the gas-phase dissociative electron attachment e⁻ + VO(OiPr)3 → V(OiPr)3⁻ + O by ωB97M-V//ωB97X-D3(BJ) (remark: not checked against measurements) → thermochemical threshold Eth(0 K) 4.92 eV
Ru (P6_3/mmc), (11-28) surface plane, vicinal to (0001), no surface reconstruction by r2SCAN+rVV10 on rescaled PBEsol geometries (remark: not checked against measurements; run without spin, though a magnetic state lies lower) → work function Φ 4.5 eV; vs observed: Ru (hcp, P63/mmc): work function = 4.52 eV (photoelectric)
planar-constrained hexagonal h-GaN with 8.33% of the cations replaced by B, epitaxially strained to the (0001) plane of the wurtzite phase at +3% biaxial strain, single Ga44B4N48 SQS by DFT-r2SCAN (remark: not checked against measurements) → unit-cell dimension a 3.226 Å, lattice constant c 4.952 Å
amorphous In-Ga-Zn-O (In:Ga:Zn = 4:1:1), O atom (bonded to 3 In and 1 Ga; 3.23 Å from the defect) at an O vacancy holding one H (charge +1; as H on metal; the missing O was bonded to 3 In and 1 Zn; nearest metals In at 2.0 Å, In at 2.2 Å, Zn at 2.3 Å, In at 2.4 Å and Zn at 3.2 Å) by LAK on r2SCAN geometries (remark: such values missed their lab check; a learned potential made the glass) → ¹⁷O quadrupole coupling C_Q (eQV_zz/h) 1.97 MHz
the reaction Mo(N(CH3)2)2(NH)* → Mo(N(CH3)2)2N* + H* on Mo/N-terminated β-Mo2N(001) by RPBE//rev-vdW-DF2 → activation barrier relative to the adsorbed reactant 0.56 eV
Si(100)-(2×1):H with one H per dimer atom, reaction Si-H* + Ru(cymene)(chd) → Si-Ru(chd)(cymene·H)* (Ru(cymene)(chd) = (1,3-cyclohexadiene)(p-cymene)ruthenium), in-plane cell area 1.18 nm², pressure of the gas 10 Pa by transition-state theory on rev-vdW-DF2//r2SCAN+rVV10 (remark: this method missed its lab check on sticking probabilities; a higher saddle may lie on the way; a lower path may exist; crowded by its periodic images; the product can fall back, so it assumes a further step that takes 1 s; the product is barely a minimum; with estimated vibrations) → common logarithm of the net per-site reaction rate in s⁻¹ at 150 °C, competition from other reactions ignored -17.8, common logarithm of the net per-site reaction rate in s⁻¹ at 250 °C, competition from other reactions ignored -17.2, common logarithm of the net per-site reaction rate in s⁻¹ at 350 °C, competition from other reactions ignored -16.7, common logarithm of the net per-site reaction rate in s⁻¹ at 450 °C, competition from other reactions ignored -16.4
halfway point of 1/6[11-2] slip on the (111) plane in random fcc Cu0.5Au0.5, no solute redistribution by DFT-r2SCAN (remark: rough) → dilation normal to the fault plane 0.06 Å
Al(N(CH3)2)3 adsorbed on the Al-terminated Al3Ti(110) surface by optB88-vdW//rev-vdW-DF2 (remark: the same calculation in rev-vdW-DF2 missed its lab check) → adsorbate binding energy (negative = attractive) -2.70 eV, formation energy ΔEf with respect to solid aluminum and gaseous CH4, NH3 and H2 1.92 eV
amorphous ternary oxide containing indium and gallium in a mole ratio of 1 to 1, O atom (bonded to 3 In and 1 Ga at 2.14 to 2.25 Å), no defects, quench #3 by r2SCAN with semicore states (remark: such values missed their lab check; a learned potential made the glass) → ¹⁷O quadrupole coupling C_Q (eQV_zz/h) 1.86 MHz
gas-phase negative ion formation via e⁻ + InH3(AsH3) → InH2(AsH3) + H⁻ by CCSD(T)//ωB97X-D3(BJ) (remark: not checked against measurements) → thermochemical threshold Eth(0 K) 2.37 eV
interstitial H near the interface of SiO2 on GaN(1-100), 5.7 Å into the GaN from interface 1, bonded to 1 Ga + 1 N at charge +1, bonded to 3 Ga at charge -1, Fermi level at the VBM of GaN, against H2 molecules by DFT-HSE06 (remark: one site in one model; not checked against measurements) → defect formation energy E_f for q = +1 -0.65 eV, defect formation energy E_f for q = -1 4.89 eV
amorphous Al2O3, reaction Al-O + HF → Al-F + H-O of one molecule with one Al-O bond, at one 1.74 Å bond picked as typical, with the attacked Al bonded to 4 O, and the leaving O to 3 Al at angles of 114° and 116° to the bond by r2SCAN+rVV10 (remark: a learned potential made the glass; other bonds change too; the molecule splits at another bond first; the attacked bond doesn't fully break) → ZPE correction to ΔE_rxn (relative to the separated gas molecule and glass) 0.13 eV